First-principles data

Calculations on AlP [P42/mnm] with PBEsol, fully quasi-harmonic yield a mean linear thermal expansion at 300 K in the full quasi-harmonic approximation by PBEsol of 2.5 10⁻⁶/K. In experiments on AlP (F-43m), the linear thermal expansion coefficient is 4.5 10⁻⁶/K (300 K).

With PBEsol, fully quasi-harmonic, we obtain for CuSe [F-43m] a mean linear thermal expansion at 300 K in the full quasi-harmonic approximation by PBEsol of 5.0 10⁻⁶/K.